Task: estimate the HSE06 result for Hf2MoSb [P4/mmm] (remark: doubtful: it includes the strain energy of another functional's geometry).
Answer: energy of formation -0.37 eV/atom

Task: estimate the GGA-PBEsol result for WRu3N4 [Cmm2].
Answer: energy of formation 0.27 eV/atom

Q: What does PET-OMAD-S (machine-learned potential) give for TaMo2N3 [Amm2]?
A: The energy of formation is -0.82 eV/atom.

Q: What does PET-MAD-S 1.6 (machine-learned potential) give for Ti4Mg3 [P6/mmm]?
A: The energy of formation is 0.31 eV/atom.

Task: estimate the LAK result for Ag2CdSiSe4 [Pmn21] (remark: doubtful: it includes the strain energy of another functional's geometry).
Answer: energy of formation -0.48 eV/atom

Task: estimate the SevenNet-l3i5 (machine-learned potential) result for BaPdInZn2 [I4mm].
Answer: energy of formation -0.40 eV/atom

Q: What does MACE-MPA-0 (machine-learned potential) give for Ba2SrZnS4 [P2/m]?
A: The energy of formation is -1.54 eV/atom.

Task: estimate the SevenNet-0 (machine-learned potential) result for Zr3VN4 [Pmm2].
Answer: energy of formation -1.40 eV/atom

Q: What does HSE06 give for Ti2Ag2InGa [P-6m2] (remark: doubtful: it includes the strain energy of another functional's geometry)?
A: The energy of formation is -0.07 eV/atom.

Q: What does r²SCAN give for Lu3SeP2 [Immm]?
A: The energy of formation is -1.90 eV/atom.

Task: estimate the r²SCAN result for ZrSc7Sn4 [I-42m].
Answer: energy of formation -0.66 eV/atom

Q: What does r2SCAN+D3(BJ) give for WSnMo2S8 [P-6m2]?
A: The energy of formation is -0.77 eV/atom.

Q: What does BEEF-vdW give for Sc4AuGa3 [P4/mmm] (remark: doubtful: it includes the strain energy of another functional's geometry)?
A: The energy of formation is -0.61 eV/atom.

Q: What does r²SCAN give for PdAuSn4 [P4/mmm]?
A: The energy of formation is -0.19 eV/atom.

Task: estimate the r2SCAN+SOC result for In2AlGaSbAs3 [Cm].
Answer: energy of formation -0.38 eV/atom

Q: What does GGA-PBEsol give for Sr2Zn2In2CdGa3 [C2]?
A: The energy of formation is -0.34 eV/atom.